Computed values

| Formula | Case | Theory | Remark | Result |
|---|---|---|---|---|
| bare noncrystalline HfO₂ | reaction Mo(CO)6 → Mo(CO)5* + CO, cell footprint 1.19 nm² | r2SCAN+rVV10 | one patch of a glass that a learned potential made | dTS(Mo–O) of the bond formed in the reaction 2.70 Å; Mo–C separation at the saddle point for the bond that breaks 2.58 Å; lower bound for the imaginary normal-mode frequency of the first-order saddle point 157 1/cm; zero-point energy of the transition state less that of the separated reactants -0.02 eV |
| bare Mo(110) slab | reaction Ru(cymene)(chd) → C16H21Ru* + H* (by C-H scission; Ru(cymene)(chd) = (1,3-cyclohexadiene)(p-cymene)ruthenium), cell footprint 1.12 nm² | RPBE//r2SCAN+rVV10 | r2SCAN+rVV10 missed its lab check on barriers; crowded by its periodic images; the adsorbed molecule has a nearly broken bond | activation energy from the adsorbed state 1.79 eV |
| bare TiN(100) slab | Mo(CO)6 adsorbed on a full inhibitor layer of ethanol (bound by EtOH → C2H5O* + ½ H2; 6.7 per nm²), surface cell area 1.78 nm², p = 10 Pa | transition-state theory on rev-vdW-DF2//r2SCAN+rVV10 | not checked against measurements; its electronic state is in doubt; with estimated vibrations | base-10 logarithm of the equilibrium fractional coverage of the intact adsorbate at 250 °C, without reactions -10.7 |
| bare Ru(0001) slab | reaction Ni(dmap)2 → Ni(dmap)* + dmap* (Ni(dmap)2 = bis(1-dimethylamino-2-propoxo)nickel), cell footprint 1.57 nm² | rev-vdW-DF2//r2SCAN+rVV10 | not checked against measurements; its electronic state is in doubt | reaction energy before product desorption, relative to the separated reactants, with the surface annealed -3.51 eV |
| SiOCH model surface of methylated a-SiO₂ (2.8 Si-CH₃/nm², 1.4 OH/nm²) | reaction O-H* + SiH(NMe2)3 → O-SiH(NMe2)2* + HNMe2 (SiH(NMe2)3 = tris(dimethylamino)silane), cell footprint 1.45 nm² | optB88-vdW//r2SCAN+rVV10 | not checked against measurements; one patch of a glass that a learned potential made; the slab may have a lower form | reaction energy with the products still adsorbed, referenced to the separated reactants -1.61 eV; gaseous product desorption energy 0.49 eV |
| bare Cu(110) slab | reaction Hf(NMe2)4 → Hf(NMe2)3* + NMe2* (Hf(NMe2)4 = tetrakis(dimethylamido)hafnium) at a full inhibitor layer of aniline (bound by aniline → C6H6N* + ½ H2; 3.7 per nm²), less one molecule per cell,, surface cell area 1.08 nm², p = 10 Pa | transition-state theory on r2SCAN+rVV10 | not checked against measurements; the product can fall back, so it assumes a further step that takes 1 s; with estimated vibrations | log10 of the net rate per site in s⁻¹ at 150 °C, ignoring competing reactions -7.1; log10 of the net rate per site in s⁻¹ at 250 °C, ignoring competing reactions -8.7; log10 of the net rate per site in s⁻¹ at 350 °C, ignoring competing reactions -10.3 |
| bare W(110) slab | reaction [C4H9S]* + Mo(MeCp)(CO)2(NO) → MeCp* + [C4H9S]Mo(CO)2(NO) (Mo(MeCp)(CO)2(NO) = dicarbonyl(methylcyclopentadienyl)(nitrosyl)molybdenum) at a full inhibitor layer of butanethiol (bound by BuSH → C4H9S* + ½ H2; 6.1 per nm²), less one molecule per cell,, cell footprint 1.48 nm² | r2SCAN+rVV10 | not checked against measurements; from a constrained structure, not a true saddle; the reference layer relaxed to a lower form | transition-state energy relative to the separated reactants 2.35 eV; activation energy from the adsorbed state 3.00 eV |
| Si(100)-(2×1), with one H on each dimer atom, carrying the product of Si-H* + Ru(C6H6)(chd) → Si-Ru(C6H6)(chd·H)* | reaction Ru(C6H6)(chd·H)* + H2 → Ru(chd·H)(H2)* + C6H6 (with the co-reactant's H-H bond parted), cell footprint 1.18 nm² | optB88-vdW//r2SCAN+rVV10 | not checked against measurements | reaction energy between isolated reactants and isolated products -0.08 eV |
| w-CoO(0001) with a bridging OH density of 5.7 × 10¹⁴ cm⁻² (Co native oxide model) | reaction O-H* + RuCpEt(CO)2 → O-Ru(C5H5)(CO)2* + C2H6 (RuCpEt(CO)2 = dicarbonyl(cyclopentadienyl)(ethyl)ruthenium), cell footprint 1.40 nm² | r2SCAN+rVV10 | not checked against measurements | reaction energy with the products still adsorbed, referenced to the separated reactants -0.46 eV; reaction energy between isolated reactants and isolated products -0.01 eV; gaseous product desorption energy 0.45 eV |
| rutile SnO₂(110) bearing 4.7 on-top (terminal) OH and 4.7 bridging OH per square nanometre | reaction O-H* + Ru(EtCp)2 → O-Ru(EtCp)* + EtCpH (Ru(EtCp)2 = bis(ethylcyclopentadienyl)ruthenium) at a full inhibitor layer of (dimethylamino)trimethylsilane (bound by SiMe3(NMe2) + H* → SiC3H9* + C2H7N; 2.3 per nm²), surface cell area 1.29 nm², p = 10 Pa | transition-state theory on r2SCAN+rVV10 | not checked against measurements; from a constrained structure, not a true saddle; its electronic state is in doubt; sensitive to the slab's thickness; the final products' energy is unknown; with estimated vibrations | log10 of the net rate per site in s⁻¹ at 150 °C, ignoring competing reactions -64.5; log10 of the net rate per site in s⁻¹ at 250 °C, ignoring competing reactions -52.2; log10 of the net rate per site in s⁻¹ at 350 °C, ignoring competing reactions -43.8 |
| hydroxylated monoclinic ZrO2(-111), with 4.5 bridging OH per nm², carrying the product of O-H* + Mo(NMe2)4 → O-Mo(NMe2)3* + HNMe2 | reaction Mo(NMe2)3* + H2 → MoH(NMe2)2* + HNMe2 (with further changes of bonds), surface cell area 1.33 nm², p = 10 Pa | transition-state theory on r2SCAN+rVV10 | not checked against measurements; a barrierless path may exist; a bond of the adsorbed molecule is much longer than in the gas; includes a rearrangement of the surface; the precursor's own reaction is doubtful | Arrhenius activation energy Ea with the adsorbed state as initial state, T = 250 °C 0.93 eV; log10(A / s⁻¹) for the reaction from the adsorbed state at 250 °C 13.1; log10 of the first-order rate constant for reaction of the adsorbed species, in s⁻¹, at 250 °C 4.2 |
| bare Ta(110) slab | reaction Ru(tmm)(CO)3 → C7H5O3Ru* + H* (by C-H scission; Ru(tmm)(CO)3 = tricarbonyl(trimethylenemethane)ruthenium), cell footprint 1.23 nm² | r2SCAN+rVV10 | - | C–H separation at the saddle point for the bond that breaks 1.50 Å; lower bound for the imaginary normal-mode frequency of the first-order saddle point 1142 1/cm; zero-point energy of the transition state less that of the separated reactants -0.39 eV |
| Si0.5Ge0.5(100), with OH on each dimer's Si and H on its Ge, on alternate sides of the row | reaction Mo(CO)6 → Mo(CO)5* + CO, 1.22 nm² cell, gas at 10 Pa | transition-state theory on ωB97M-V//r2SCAN+rVV10 | r2SCAN+rVV10 missed its lab check on sticking probabilities; one random arrangement of the alloy | Arrhenius activation energy Ea with the adsorbed state as initial state, T = 250 °C 1.34 eV; log10 of the first-order rate constant for reaction of the adsorbed species, in s⁻¹, at 250 °C -0.2; log kb (base 10, backward reaction, s⁻¹) at 250 °C 7.5; base-10 logarithm of the reactive sticking coefficient, 250 °C -11.7 |
| amorphous Si₃N₄ with 4.3×10¹⁴ cm⁻² NH₂ and 4.3×10¹⁴ cm⁻² NH | reaction N-H* + Cu(dmap)2 → N-Cu(dmap)* + Hdmap (Cu(dmap)2 = bis(1-dimethylamino-2-propoxo)copper), cell footprint 2.33 nm² | HSE06-D3(BJ)//r2SCAN+rVV10 | r2SCAN+rVV10 missed its lab check on barriers; its edge-sharing tetrahedra may be unusually reactive; one patch of a glass that a learned potential made; the slab has a lower form | activation energy from the adsorbed state 0.73 eV; transition-state energy relative to the separated reactants -0.74 eV |
| Co(0001) slab carrying a complete H adlayer in the fcc hollows | MoO2Cl2 adsorbed, surface cell area 0.84 nm², p = 10 Pa | transition-state theory on r2SCAN+rVV10 | not checked against measurements; another reaction may be faster | base-10 logarithm of the equilibrium fractional coverage of the intact adsorbate at 250 °C, without reactions -8.6 |
| amorphous MoO3 with 4.1 OH per nm² (a model of molybdenum's native oxide) | tetrakis(dimethylamido)hafnium adsorbed on a full inhibitor layer of butylphosphonic acid (bound by BuPO3H2 + OH* → PC4H10O3* + H2O; 3.4 per nm²), less one molecule per cell,, 1.46 nm² cell | transition-state theory on r2SCAN+rVV10 | not checked against measurements; may be too low, as electrons probably enter the slab's coarsely sampled conduction band; one patch of a glass that a learned potential made; the reference layer relaxed to a lower form; with estimated vibrations | Arrhenius Ea for molecular desorption at 250 °C 1.82 eV; log10 of the pre-exponential factor for molecular desorption in s⁻¹ at 250 °C 20.4; 150 °C rate constant for desorption as the intact molecule, as log10(k/s⁻¹) -1.3; 250 °C rate constant for desorption as the intact molecule, as log10(k/s⁻¹) 2.9; 350 °C rate constant for desorption as the intact molecule, as log10(k/s⁻¹) 5.7 |
| amorphous WO3 with 4.1 OH per nm² (a model of tungsten's native oxide), carrying the product of Mo(PhEt)2 → Mo(PhEt)* + PhEt | reaction Mo(PhEt)* + H2 → MoH(PhEt)* + H* (with that H on an atom that held the fragment), surface cell area 1.46 nm², p = 10 Pa | transition-state theory on r2SCAN+rVV10 | not checked against measurements; a higher saddle may lie on the way; a lower path may exist; a spin crossing wasn't calculated; one patch of a glass that a learned potential made; the precursor's own reaction is doubtful; with estimated vibrations | log10(A / s⁻¹) for the reaction from the adsorbed state at 250 °C 12.6; log10 of the first-order rate constant for reaction of the adsorbed species, in s⁻¹, at 250 °C 2.4 |
| bare cubic TaN(100), distorted | reaction RuCpEt(CO)2 → Ru(C5H5)(CO)2* + Et* (RuCpEt(CO)2 = dicarbonyl(cyclopentadienyl)(ethyl)ruthenium), 1.54 nm² cell | optB88-vdW//r2SCAN+rVV10 | r2SCAN+rVV10 missed its lab check on barriers; a structure isn't fully relaxed; its electronic state is in doubt; the ideal slab's distortion is peculiar to this cell | activation energy from the adsorbed state 0.62 eV; transition-state energy relative to the separated reactants -2.04 eV |
| bare cubic TaN(100), distorted versus methylated amorphous SiO2 (a model of SiOCH), with 2.8 Si-CH3 and 1.4 OH per nm² | initial uptake of bis(ethylcyclopentadienyl)ruthenium with no inhibitor, at 10 Pa precursor | transition-state theory on rev-vdW-DF2//r2SCAN+rVV10 (no better than guessing on published processes) | this method missed its lab check on sticking probabilities; first steps on ideal surfaces, not a film's selectivity; one patch of a glass that a learned potential made; the slab may have a lower form; this approach missed its lab check on selectivity; uptake on SiOCH may be too high; uptake on TaN(100) may be too high | decimal log of the ratio of uptake rates on TaN(100) and on SiOCH at 250 °C 11.8; decimal log of the ratio of uptake rates on TaN(100) and on SiOCH at 350 °C 9.2 |
| amorphous Al₂O₃ surface bearing 7.2 OH groups per nm² | MoO2Cl2 adsorbed on a full inhibitor layer of (dimethylamino)dimethyl(3,3,3-trifluoropropyl)silane (bound by SiMe2(C2H4CF3)(NMe2) + H* → SiC5H10F3* + C2H7N; 1.8 per nm²), cell footprint 1.11 nm² | optB88-vdW//r2SCAN+rVV10 | not checked against measurements; one patch of a glass that a learned potential made; the slab has a lower form | energy of molecular adsorption, with negative values meaning bound -0.56 eV |